Simulation summary

1. Bi$_2$Mg$_2$Ca (P$\bar{3}$m1, no. 164), Bi$_\text{i}^{×}$, pure-element reservoirs, 30-atom supercell: SevenNet-l3i5 (machine-learned potential) defect formation enthalpy ΔH$_f$ 1.78 eV
2. AlB2-type zirconium diboride, (11$\bar{2}$0)-oriented surface, 9.4 Å thick film: LDA work function 4.17 eV; vs expt.: ZrB2 (P6/mmm): work function 3.7 eV (probably effective work function, thermionic emission)
3. BeCd$_3$S$_3$Se (R3m, no. 160): r2SCAN a 8.007 angstrom, lattice constant c 9.934 angstrom
4. B20 nickel monosilicide (P2$_1$3, no. 198), (001)-oriented surface, 9.0 Å thick film: LDA work function 4.97 eV; vs expt.: NiSi (Pnma): work function 4.82 eV
5. TiGeSb (P4/nmm, no. 129), (100)-oriented surface, 3.7 Å thick film: PBEsol specific surface energy 1.30 J/m²
6. Ta3Al5 (P4/mmm): optB88-vdW D(E) averaged from about 0.4 eV below to about 0.4 eV above E$_F$ 0.430 states/eV per atom
7. pyrite-type NiAs2 (Pa-3), (001) surface, 8.7 Å film: PBE computed band gap 0.00 eV; vs expt.: bulk NiAs2 (β, rammelsbergite, marcasite type, Pnnm): band gap 0.05 eV (ceramic, thermal gap, approximate, from data at 400-500 K, resistivity vs temperature)
8. HfC (hafnium carbide), (001) surface slab, ~12 Å thick, outermost Hf replaced by Ti: PBEsol D(E) averaged from about 0.2 eV below to about 0.2 eV above E$_F$ 0.182 states/eV per atom
9. ordered Al$_{0.5}$In$_{0.5}$N (P2/m, no. 10): PBEsol atomic volume 10.5 Å³ per atom
10. Rh (rhodium metal) (Fm$\bar{3}$m, no. 225), (311)-oriented surface, 11.4 Å thick film: PBEsol nearest-neighbor distance averaged over all atoms 2.612 angstrom, z$_{max}$ − z$_{min}$ of the slab's atomic positions 9.974 angstrom, minimum atomic pair distance r$_{min}$ 2.587 angstrom
11. InPb4Te5 (I4/mmm): PET-OMat-S (machine-learned potential) atomic volume 34.7 Å³ per atom
12. FeLiRb$_2$F$_6$ (P$\bar{3}$m1, no. 164): MACE-MPA-0+D3(BJ) (machine-learned potential) elastic tensor component C$_{44}$ 4.63 GPa